With DFT-r2SCAN, we obtain for PbUO<sub>4</sub> [C2/c] a principal component of the electric field gradient at the lead site of -27.9 ×10²¹ V/m², an asymmetry parameter of the electric field gradient at Pb of 0.29, a principal component of the electric field gradient at the uranium site of 21.8 ×10²¹ V/m² and an asymmetry parameter of the electric field gradient at U of 0.19.